LAK predicts that tetragonal Y2SiGeO7 (P43, tetragonal) (remark: doubtful: it includes the strain energy of another functional's geometry) has an Y2Ge2O7–Y2Si2O7 mixing energy (P43212 endmembers as reference) of 1.508 meV/atom.